Simulation summary

ligand-exchange pathway from SnCl$_{4}$ + Zn(C$_{2}$H$_{5}$)$_{2}$ to Sn(C$_{2}$H$_{5}$)Cl$_{3}$ + Zn(C$_{2}$H$_{5}$)Cl in the gas phase
functional: ωB97M-V//ωB97X-D3(BJ)
Eckart tunneling factor at the highest transition state (100 °C): 1
Eckart tunneling factor at the highest transition state (200 °C): 1
Eckart tunneling factor at the highest transition state (300 °C): 1
Eckart tunneling factor at the highest transition state (400 °C): 1

F interstitial in amorphous In-Ga-Zn-O (In:Ga:Zn = 1:2:1), at a site where it rests at charge -1 as a fluoride ion, with F bonded to In at 2.12 Å, Zn at 2.14 Å, Zn at 2.31 Å, Fermi level at the conduction band minimum, against ½F2
functional: r2SCAN
remark: a learned potential made the glass; not checked against measurements; one site in one model
formation energy (charge -1): -3.28 eV

Zr2Ga (space group I4/mcm)
functional: r2SCAN
lattice constant a: 6.704 Å
lattice constant c: 5.438 Å
measured: a = 6.712, c = 5.443 Å (CuAl2 type)

cubic Sc$_{2}$O$_{3}$, substitutional Cu on the Sc site, on the 8a site with 6 O neighbours at a mean 2.12 Å
functional: r2SCAN
Bader charge of the Cu atom (defect charge +2): 1.54 e
Bader charge of the Cu atom (defect charge +1): 1.49 e
Bader charge of the Cu atom (defect charge 0): 1.45 e
Bader charge of the Cu atom (defect charge -1): 1.22 e
Bader charge of the Cu atom (defect charge -2): 0.71 e